Simulation summary

L10 FePd / DFT-PBEsol (remark: without LO-TO splitting) / highest-frequency Γ mode without LO–TO splitting: 250 cm⁻¹
LaCdPS in R3̄m, no. 166 / PET-MAD-S 1.6 (machine-learned potential) (remark: without LO-TO splitting) / highest-frequency Γ mode without LO–TO splitting: 263 cm⁻¹
Mg₅Ru₄In in P4/mmm, no. 123 / PET-OMat-S (machine-learned potential) (remark: without LO-TO splitting) / highest-frequency Γ mode without LO–TO splitting: 362 cm⁻¹
Na₂InBiI₆ in R3, no. 146 / PET-OMat-S (machine-learned potential) (remark: without LO-TO splitting) / highest-frequency Γ mode without LO–TO splitting: 126 cm⁻¹